Calculations on the band of the bend of SiH bonded to two Cl and Si (the higher in wavenumber of 2 such; one mode per cell) at the reacting site after the step SiH2Cl2(g) → SiHCl2* + H* (at an adatom and the nearest rest atom (bare Si and bare Si)) on clean Si(111)-2×2 with adatoms (1.5 nm² cell) with r²SCAN+rVV10 (remark: the product may have lower forms) yield a harm. freq. of 776 1/cm.